Crystal; System; Theory; Remark; Result
uncovered β-Ga2O3 (010) surface; ordered monolayer of the thiol C8H18S (R-SH → RS* + H*, R = octyl, H* on a surface anion), molecules packed at 2.91 per nm², 2 to a cell; BEEF-vdW on rev-vdW-DF2 geometries; "this kind of calculation missed its lab check; such changes were mostly too negative"; change in work function on coating (the step in the vacuum level, with no band bending) -1.05 eV
adsorbate-free RuAl(110); ordered monolayer of the alkyne C14H26 (R-C≡CH → RCC* + ½ H2, R = dodecyl), molecules packed at 3.19 per nm², 2 to a cell; BEEF-vdW on rev-vdW-DF2 geometries; "this kind of calculation missed its lab check; r2SCAN+rVV10's magnetism here may be an artefact; such changes were mostly too negative"; change in work function on coating -0.97 eV
clean Rh(111) single-crystal surface; ordered monolayer of the phosphonic acid C12H27O3P (R-PO(OH)2 → RPO3* + H2, R = dodecyl), molecules packed at 4.6 per nm², 2 to a cell; r2SCAN+rVV10 on rev-vdW-DF2 geometries; "this kind of calculation missed its lab check; such changes were mostly too negative"; change in work function on coating -0.93 eV
clean Ir(111) single-crystal surface; ordered monolayer of the phosphonic acid C11H25O3P (R-PO(OH)2 → RPO3H* + ½ H2, R = undecyl), molecules packed at 5.24 per nm², 1 to a cell; optB88-vdW on rev-vdW-DF2 geometries; "this kind of calculation missed its lab check; such changes were mostly too negative; noisy by about 0.05 eV"; change in work function on coating -2.60 eV